DFT results

r²SCAN+rVV10 run on NiCr2Te6 (P-31m) finished: single-layer work function Φ = 5.26 eV, net magnetisation M of the isolated layer = 5.32 μB per formula unit, monolayer thickness t (top to bottom atomic plane) = 3.21 Å, relaxation strain of the exfoliated layer = -5.6 %, d_interlayer (bulk) = 5.84 Å, closest atomic contact between neighboring layers = 3.69 Å
r²SCAN run on orthorhombic SrIrIn2 (Cmcm), (100) face, outermost layer SrIrIn2, subsurface SrIrIn2 finished: E_surf = 1.06 J m⁻²
r²SCAN run on orthorhombic Nb3GaC (Cmcm), dilute Bi solute (remark: it replaces Ga) finished: enthalpy of dissolution per solute atom at saturation = 1.15 eV, change in volume on solute incorporation = 9.2 Å³ per solute atom
HSE run on monoclinic Sr5Ge2N6 (C2/c), (11-1) face, outermost layer Sr, subsurface N, from the bulk band edges finished: CBM depth below vacuum = 0.34 eV
DD-RSH-CAM run on monoclinic YCuSe2 (P2/m), Cu_i finished: trap level Et − Ev (+/0) = 1.86 eV, trap depth Ec − Et (+/0) = 0.02 eV
r²SCAN with HSE06 band edges run on orthorhombic ScVO4 (Cmcm), Cl_O, 8f (0, 0.24, 0.04), growth conditions giving the lowest defect formation energy (remark: further charges may be stable) finished: defect formation energy at the valence band maximum (q = +1) = -1.70 eV, defect formation energy at the valence band maximum (q = 0) = 1.56 eV
r²SCAN run on tetragonal GdCo2Ge2 (I4/mmm), (001) face, outermost layer Gd, subsurface Ge finished: workfunction = 2.75 eV
r²SCAN run on Ti3P-type Nb3Si (P4_2/n), (001) face, outermost layer Nb, subsurface Nb and NbSi finished: vertical relaxation of surface niobium (negative towards the centre of the slab) = -0.09 Å
r²SCAN run on tetragonal YCr4C4 (I4/m), (001) face, outermost layer YCr4C4, subsurface YCr4C4 finished: site-projected magnetic moment of the outermost Cr atoms = 2.24 μB
r²SCAN run on orthorhombic Y3Ag2Al3 (Cmcm), (001) face, outermost layer YAl, subsurface Y and, on the other side, outermost layer Y, subsurface Ag finished: avg. surface energy γs = 1.21 J m⁻², average tensile surface stress (τ11 + τ22)/2 = 0.6 N/m
r²SCAN run on Tb3Mn3Ga2Si (P-62m), (11-20) surface, ending in 2 Mn over Ga2Si finished: workfunction = 3.94 eV
r²SCAN+rVV10 with HSE06 band edges run on orthorhombic SnO (Pmn2_1), C_O finished: unpaired-spin count for q = +3 = 1, unpaired-spin count for q = +1 = 1, unpaired-spin count for q = 0 = 2, unpaired-spin count for q = -1 = 1, unpaired-spin count for q = -2 = 0.00